monoclinic RbK3Zn2Pb2 in #6 by r2SCAN → conduction-band effective mass 0.65 m_0
tetragonal Ga2SbSe4 in #126 by r2SCAN+rVV10 → energy above hull (E_hull) 0.0 meV atom⁻¹, atomization energy per atom 3.38 eV atom⁻¹, theoretical density 5.21 g/cc, ΔEf with SOC -0.567 eV atom⁻¹
rhombohedral La3Mg2Sb3O14 in #166 by r2SCAN → elastic stiffness constant C11 270 GPa, elastic stiffness constant C12 95.1 GPa, elastic stiffness constant C13 103 GPa, elastic stiffness constant C33 304 GPa, elastic stiffness constant C44 90.0 GPa, elastic stiffness constant C14 5.8 GPa
rhombohedral Sc4Ru2RhGa in #166 by r2SCAN → ħω_p (intraband, unscreened) 4.16 eV, lowest volume plasmon energy Ep 13.30 eV, plasmonic figure of merit −ε′/ε″ at 633 nm 0.18, absorptance averaged over the solar spectrum in the opaque limit 42 %, visible light transmission (VLT) through a 10 nm film 36 %, hyperbolic bandwidth 0.00 eV
orthorhombic K3EuGe3O8(OH)2 in #62 by r2SCAN → 300 K effective density of valence-band states NV 6.6e+20 cm⁻³, E(VB) − E(VB−1) in the spin channel of the valence-band maximum 0.00 eV, separation of the valence-band edges of the two spin channels 0.87 eV
orthorhombic Sr4ZrTi3O12 in #47 by r2SCAN → hydrostatic pressure coefficient of the energy gap 13.3 meV/GPa, calculated slope of Eg versus the natural logarithm of volume -2.41 eV, B 181 GPa
triclinic Mn9Al2Si8O24(OH)8 in #2 by r2SCAN+U → saturation magnetic polarisation Js 0.095 T
monoclinic Fe2Rh6Pt in #12 by r2SCAN + spin-orbit coupling → magnetic anisotropy energy density 0.090 MJ/m³, magnetic anisotropy energy (MAE) 0.035 meV per magnetic atom
Ni3Pd2Pt3 in C2/m by r2SCAN → average Bader charge of Ni 0.41 e, average Bader charge of Pd -0.07 e, average Bader charge of Pt -0.36 e
orthorhombic C14H14MnN4O4 in #45 by HSE06 → calculated energy band gap 3.57 eV
rhombohedral Ba3Pt8Cu in #160 by r2SCAN → absorption cross section per unit volume of a small sphere in water from 400 to 700 nm 18 μm²/μm³, absorption cross section per unit volume of a small sphere in water from 700 to 1350 nm 5.5 μm²/μm³
tetragonal MgRh4Si6 in #121 by r2SCAN → cell volume per atom 15.6 Å³/atom